Calculated properties

## SnHgLa₄Ag₂ (Pmmm, orthorhombic), Sb_Sn center, site fraction 1/4
HSE results
density of states within about 0.4 eV of the Fermi level: 0.739 states/eV per atom

## SnBe₂GeP₄ (I4̄, tetragonal)
SevenNet-l3i5+D3(BJ) (machine-learned potential) results
bulk modulus: 80 GPa

## V₃Zr₃C (Fd3̄m, cubic), N_C center, site fraction 1/4
r²SCAN-L results
remark: doubtful: it includes the strain energy of another functional's geometry
substitution energy: -2.34 eV

## TaSe2 (P-6m2)
rVV10 results
density of states within about 0.4 eV of the Fermi level: 0.692 states/eV per atom

## CaMn2Bi2 (P21/m), (010) surface, 4.0 Å film
PBEsol+SOC results
remark: not the ground state
computed band gap: 0.00 eV

## Cu₇Ag₂ (C2/m, monoclinic), (100) surface plane, film 5.2 angstroms in thickness
r²SCAN results
surface energy: 1.42 J/m²

## Pt₂SrSi (P6₂22, hexagonal)
MS0 results
remark: doubtful: it includes the strain energy of another functional's geometry
formation energy: -0.89 eV per atom

## GaIn₅As₆ (P3m1, trigonal)
r²SCAN results
lattice constant a: 4.258 Å
lattice constant c: 21.07 Å